Computed values

Within DFT-LDA, CuAg3Au4O8 in Pm (remark: doubtful: it includes the strain energy of another functional's geometry) is found to have an alloy formation enthalpy from the P21/m parent compounds AgAuO2 and CuAuO2 of 18.66 meV/atom.